Calculated properties

CsNb2O4(100) slab in Pmm2, no. 25, slab: large by r²SCAN => r2SCAN-calculated adsorption energy E_ads for CO -0.21 eV
CuZnTe2 in R3m, no. 160, slab: large by r²SCAN => r2SCAN-calculated adsorption energy E_ads for CO -0.68 eV
CsPdPtGe2 in F222, (001) surface, slab: large by r²SCAN => r2SCAN-calculated adsorption energy E_ads for CO -0.35 eV
Pd7B4(100) slab in C2/c, no. 15, slab: large by r²SCAN => r2SCAN-calculated adsorption energy E_ads for CO -1.23 eV
Li5V12O30(001) slab in C2/m, no. 12, slab: large by r²SCAN => r2SCAN-calculated adsorption energy E_ads for CO -0.11 eV
delta-MoN(10-10) slab in P63mc, no. 186, slab: large by r²SCAN => r2SCAN-calculated adsorption energy E_ads for CO -1.80 eV
Hf3P2N2(0001) slab in R-3m, no. 166, slab: large by r²SCAN => r2SCAN-calculated adsorption energy E_ads for CO -0.53 eV
Ag2MoO4(010) slab in Pnma, no. 62, slab: large by r²SCAN => r2SCAN-calculated adsorption energy E_ads for CO -0.68 eV
Ta3In2C2 in P-3m1, (0001) surface by r²SCAN => r2SCAN-calculated adsorption energy E_ads for CO -0.04 eV